B4 ZnO, point defect Ir_Zn, charge +1, spin 1, about Cs symmetry, nucleus: Zn with 4 O at 1.95 to 1.96 Å, 3.4 Å from the atom with the most spin, mean of 2 alike by PBEsol on HSE06 geometries → quadrupole coupling constant of ⁶⁷Zn 9.42 MHz, Voronoi spin population of the atom 0.017 electrons